{"formula": "orthorhombic ordered Mg0.75Zn0.25S0.5Te0.5", "sg": "Pmm2", "xc": "DFT-PBEsol", "lowest ω_opt(Γ) (< 0 if imaginary) [cm^-1]": 38.65, "mean high-frequency relative permittivity": 5.665, "mean long-wavelength refractive index": 2.380}
{"formula": "tetragonal ordered In0.25Ga0.25Al0.5P", "sg": "P-42m", "case": "uniaxially strained by +0.8% along [001]", "xc": "DFT-HSE06", "calculated energy band gap [eV]": 2.30}